Computed values

Crystal; Symmetry; Method; Theoretical bandgap energy [eV]
Ra2AgScO4; P4/mmm; HSE06; 3.27